DFT results

When Mn₅Co₃(110) surface [Cmmm] (terminated by a half layer of Mn, with Co beneath) is calculated with r2SCAN, the work function φ is 3.89 eV.
We ran r2SCAN on Sc₄InN₃(0001) surface [P6₃/mmc] (Sc-terminated, with N beneath) and found that its work function φ is 4.68 eV.
When the (10-10) surface of MoRu3 [P-6m2] (ending in MoRu over 2 Ru) is calculated with r2SCAN, the work function φ is 4.48 eV.
When SrRh₆SiAs₃(11-20) surface [P-6m2] (As-terminated, with 2 Rh beneath) is calculated with r2SCAN, the work function φ is 4.04 eV.